Calculated properties

| Formula | Space group | Case | Functional | Remark | Formation energy with Fermi level in mid gap [eV] |
|---|---|---|---|---|---|
| Cs₂UO₂(P₂O₇) | No. 59 | Cs vacancy, 4f (0.57, 0.25, 0.49), growth limit minimizing the defect's ΔHf | r2SCAN with HSE06 band edges | further charges may be stable | 1.06 |
| Y₃ScO₆ | No. 36 | Sc self-interstitial, defect formation energy minimized over growth conditions | r2SCAN with HSE06 band edges | further charges may be stable | -1.21 |
| ordered InAs₀.₂₅P₀.₇₅ | No. 215 | Ge substitutional on P, defect formation energy minimized over growth conditions | r2SCAN+rVV10 with HSE06 band edges | - | 0.73 |
| Li₂Ba₂SbAs | No. 187 | Li vacancy, Wyckoff 1a (0, 0, 0), at the chemical potential limit that most favors the defect | r2SCAN+rVV10 with HSE06 band edges | further charges may be stable | -0.05 |
| rock salt calcium sulfide | No. 225 | Na substitutional on Ca, defect formation energy minimized over growth conditions | r2SCAN with HSE06 band edges | further charges may be stable | -0.24 |
| K₆Si₂O₇ | No. 14 | B substitutional on Si, defect formation energy minimized over growth conditions | r2SCAN with HSE06 band edges | - | 0.76 |
| scandium(III) sulfide | No. 2 | Sc self-interstitial, defect formation energy minimized over growth conditions | r2SCAN with HSE06 band edges | further charges may be stable | -1.30 |
| In6S7 | P21/m | Br on S's site, site 2e at 0.56 0.25 0.59, in the growth that favours it most | r2SCAN with HSE06 band edges | - | 0.29 |
| ordered In₀.₂₅Al₀.₇₅Sb | No. 215 | Al self-interstitial, defect formation energy minimized over growth conditions | r2SCAN+rVV10 with HSE06 band edges | further charges may be stable | 2.61 |
| SiP2O7 | P63/m | Si vacancy, in the growth that favours it most | r2SCAN with HSE06 band edges | - | 5.02 |
| K2ZrGe2O7 | C2/c | F on O's site, site 8f at 0.13 0.06 0.46, in the growth that favours it most | r2SCAN with HSE06 band edges | - | 0.36 |
| brannerite-type zinc metavanadate | No. 12 | Al substitutional on Zn, defect formation energy minimized over growth conditions | r2SCAN with HSE06 band edges | further charges may be stable | -0.17 |